Simulation summary

[r2SCAN+rVV10] a 5-atom Co cluster on monolayer 1T-PtSe2, unreacted with the surface (remark: this method missed its lab check; rests on an intact structure that is metastable against reacting with the surface; the flat form isn't level): energy of the heaped or upright form less the flat-lying form = 0.07 eV
[HSE06 + transition-state theory with r2SCAN prefactors] O vacancy in low-density a-InGaZnO4 (density 5.24 g/cm³), 168-atom sample no. 3 (remark: a learned potential made the glass; not checked against measurements; corrected for the glass's own relaxation): log10 diffusion coefficient (cm²/s) of the defect with charge +2 at T = 100 °C = -24.1, log10 diffusion coefficient (cm²/s) of the defect with charge +2 at T = 200 °C = -18.8, log10 diffusion coefficient (cm²/s) of the defect with charge +2 at T = 300 °C = -15.3, log10 diffusion coefficient (cm²/s) of the defect with charge +2 at T = 400 °C = -13.0
[rev-vdW-DF2//r2SCAN+rVV10] H-covered Si(100)-(2×1) at 1 ML (one H per dimer atom), reaction Si-H* + SiMe3(NMe2) → Si-NMe2* + SiHMe3 (ligand's swap with surface hydrogen), 1.18 nm² cell (remark: not checked against measurements): forward reaction barrier from the adsorbed state = 1.53 eV, apparent activation energy (TS relative to the separated reactants) = 1.09 eV, E_a,rev (from adsorbed products) = 1.43 eV, effective energy barrier including the desorption step (largest climb from any state to any later state) = 1.53 eV
[RPBE on rescaled r2SCAN geometries] Mo3Al [Pm-3n], Cl trapped at a vacancy of Mo (remark: not checked against measurements): log10 of the vacancy-to-host-atom ratio at which half of the chlorine is trapped at 100 °C = -75.4, log10 of the vacancy-to-host-atom ratio at which half of the chlorine is trapped at 400 °C = -42.4, log10 of the vacancy-to-host-atom ratio at which half of the chlorine is trapped at 800 °C = -27.1
[PBE0-D3(BJ)/SMD//B3LYP-D4] aqueous cleavage of the Si-N bond of Si(NH2)2F-NHSiH3 (a cluster model of silicon nitride) by H2O2 (keeping its O-O bond), 3 further explicit waters, etchant at 1 mol/L, associative path (remark: this method missed its lab check; probably overstates the barrier, as another protonated group would leave first; ωB97M-V's Si-N barriers are far below those from measured etch rates): ΔG‡ at 25 °C (maximum rise in G from the reactants or any prior minimum) = 50.2 kJ mol⁻¹, log10 of the Eyring rate constant per bond (s⁻¹) at 25 °C and 1 M etchant = 4.0
[r2SCAN-D4//ωB97X-D3(BJ)] formation of the CHF2CH2CF2⁺/F⁻ ion pair in electron collisions with free CF3CH2CHF2 molecules, parent molecule: 1,1,1,3,3-pentafluoropropane (remark: not checked against measurements): thermodynamic threshold (T = 0 K) = 9.95 eV
[rev-vdW-DF2] the reaction Rh(cyclo[C(CH2)CHCHCHCH])(chd)* → Rh(chd)* + cyclo[C(CH2)CHCHCHCH]* on Rh(211), chd: 1,3-cyclohexadiene (remark: this method puts whole depositions too far uphill; a bond is so stretched that an adsorbate may be little more than its pieces): ΔE of reaction with adsorbates at infinite separation = -0.69 eV
[HISS] N dangling bond (back-bonded to two Si) near the SiO2/Si3N4 interface, 6.6 Å into the amorphous Si3N4 from interface 2 (remark: one site in one model; shallow levels aren't counted): stable charge state at the VBM of amorphous Si3N4 = 1 e, equilibrium defect charge in the n-type limit, E_F = E_C of amorphous Si3N4 = -1 e